DFT results

orthorhombic perovskite CaTiO<sub>3</sub>, Ag<sub>Ti</sub> center, 1 out of 8; r²SCAN+rVV10 (remark: doubtful); total magnetization of the cell: 0.110 Bohr magnetons; largest local magnetic moment (spin contribution): 0.041 Bohr magnetons
Cr<sub>4</sub>GeC<sub>2</sub>As (space group P-6m2, hexagonal), P<sub>C</sub> center, 1 out of 8; r2SCAN meta-GGA (remark: doubtful); total magnetization of the cell: 30.75 Bohr magnetons